surface reaction CH3CH2I_ads → CH3CHI_ads + H_ads on Mo(110) with 4.5 × 10¹⁴ cm⁻² of preadsorbed N(CH3)2, 1.12 nm² surface supercell by r2SCAN+rVV10//rev-vdW-DF2 (remark: the same calculation in rev-vdW-DF2 missed its lab check on clean surfaces' barriers; the layer rearranges into a higher form than its reference, and a lower one may exist; a reactant or product has no intact minimum; further bonds break past the saddle) → apparent activation barrier, referenced to the gas-phase reactant 1.16 eV
surface reaction CH3CH2OH_ads → CH3CH2O_ads + H_ads on Ru(0001) with 9.8 × 10¹⁴ cm⁻² of preadsorbed CO, 1.02 nm² surface supercell by RPBE//rev-vdW-DF2 (remark: the barrier may be too high, as the path starts above the reactants' lowest state; any barrier to entering the layer is left out) → apparent activation barrier, referenced to the gas-phase reactant 1.42 eV
elementary step cyclo[C(CH2CH3)CH2CH2CH2CH]* → cyclo[C(CH2CH3)CH2CH2CHCH]* + H* on the Rh(100) surface by RPBE//rev-vdW-DF2 → apparent activation barrier, referenced to the gas-phase reactant 0.53 eV